SiO<sub>2</sub> on 4H-SiC(0001) and (000-1) (model 4), C atom (bonded to 1 H at 1.09 Å and 3 Si at 1.86 to 1.88 Å; 0.8 Å into the 4H-SiC from the interface at the C face (000-1) of 4H-SiC) in a stack; HSE06 hybrid DFT (remark: one small model of the interface); carbon partial atomic charge (IAO scheme, ground state): -1.00 e